Simulation summary

According to GGA-PBEsol, GaAlP2 in #115 has a min. optical phonon freq. at Γ (imag. as negative) of 116.5 cm⁻¹, a one-third of the trace of the high-frequency dielectric tensor of 9.466 and a n_avg (long-wavelength limit, mean over directions) of 3.077.

At the GGA-PBE level, C15 ZrW2 shows a min. optical phonon freq. at Γ (imag. as negative) of 133.3 cm⁻¹.

At the PET-MAD-S 1.6+D3(BJ) (machine-learned potential) level, PbSnPBi in #160 shows a min. optical phonon freq. at Γ (imag. as negative) of 26.49 cm⁻¹.

According to PET-MAD-S 1.6 (machine-learned potential), Sc4Te2Se in #166 has a min. optical phonon freq. at Γ (imag. as negative) of 64.42 cm⁻¹.